According to HSE06@PBE, Cd4ZnSeS4 [Cm] (uniaxial strain ε = +1.2% along [010]) has a calculated band gap of 2.0 eV.